| Formula | Theory | Remark | Thermodynamic energy threshold E_thr at 0 K [eV] |
|---|---|---|---|
| process e⁻ + Fe(CO)₄(N₂) → Fe(CO)₄⁻ + N₂ (DEA, gas phase) | r²SCAN-D4//ωB97X-D3(BJ) | not checked against measurements; the double hybrid and the other functionals disagree | -1.87 |
| gas-phase dissociative ionization e⁻ + Y(NH2)(OEt)2 → Y(NH2)(OEt) + OEt⁺ (rearranged) + 2 e⁻ | ωB97M-V//ωB97X-D3(BJ) | not checked against measurements | 11.10 |
| the gas-phase dissociative electron attachment e⁻ + CuCp(NH3) → Cu(NH3)⁻ (as loosely held pieces) + Cp | ωB97M-V//ωB97X-D3(BJ) | not checked against measurements | 2.46 |
| electron-induced gas-phase heterolysis of As(CF₃)₂ to As(CF₃)⁺ and CF₃⁻ with rearrangement of the cation | CCSD(T)//ωB97X-D3(BJ) | not checked against measurements | 9.37 |